Computed values

Calculations on ordered Zn<sub>0.5</sub>Cd<sub>0.5</sub>CN<sub>2</sub> (P2/m, No. 10) with DFT-r2SCAN yield an energy of mixing from CdCN2 and ZnCN2 in the R-3m structure of 19.04 meV/atom.